Computed values

Q: What does DFT-LDA give for CuAu-I-type PtMn (+3% biaxial strain in the (100) plane) (remark: doubtful: the run may have ended in a false, metastable or unconverged electronic or spin state)?
A: The density of states within about 0.4 eV of the Fermi level is 0.665 states/eV per atom.